First-principles data

Task: estimate the DFT (r2SCAN) result for Ga9La3Rh2 [No. 71].
Answer: mean interband ε2 from 800 to 2500 nm 33

Q: What does DFT (r2SCAN) give for Y4Ga5Ge2 [P2/m]?
A: The mean interband ε2 from 800 to 2500 nm is 33.

Q: What does DFT (r2SCAN) give for AlRuTi6 [No. 12]?
A: The mean interband ε2 from 800 to 2500 nm is 44.

Task: estimate the DFT (r2SCAN) result for Y2HfAl9 [P4/mmm].
Answer: mean interband ε2 from 800 to 2500 nm 27

Q: What does DFT (r2SCAN) give for fluorite protactinium(IV) oxide?
A: The mean interband ε2 from 800 to 2500 nm is 16.

Q: What does DFT (r2SCAN) give for Zr3Al5 [Pmmm]?
A: The mean interband ε2 from 800 to 2500 nm is 30.

Task: estimate the r²SCAN+U result for IrMnO8Rh2 [No. 65].
Answer: mean interband ε2 from 800 to 2500 nm 15

Q: What does DFT (r2SCAN) give for Nb5NiRu6 [No. 71]?
A: The mean interband ε2 from 800 to 2500 nm is 43.

Q: What does DFT (r2SCAN) give for Ag3Au2Zn [Cmmm]?
A: The mean interband ε2 from 800 to 2500 nm is 24.

Task: estimate the DFT (r2SCAN) result for Al2C2Ti3V [No. 156].
Answer: mean interband ε2 from 800 to 2500 nm 29

Q: What does DFT (r2SCAN) give for AlGa2Ir [No. 63]?
A: The mean interband ε2 from 800 to 2500 nm is 30.

Q: What does DFT (r2SCAN) give for Mg5Pd6Pt [No. 71]?
A: The mean interband ε2 from 800 to 2500 nm is 35.

Task: estimate the r²SCAN+rVV10 result for La5P2Sn2 [No. 64].
Answer: mean interband ε2 from 800 to 2500 nm 21

Task: estimate the DFT (r2SCAN) result for GaMgPd14 [No. 123].
Answer: mean interband ε2 from 800 to 2500 nm 52

Q: What does r²SCAN+rVV10 give for CaAg2BiSb [P4/nmm]?
A: The mean interband ε2 from 800 to 2500 nm is 12.

Q: What does DFT (r2SCAN) give for As4Cu3La2Pt [No. 115]?
A: The mean interband ε2 from 800 to 2500 nm is 23.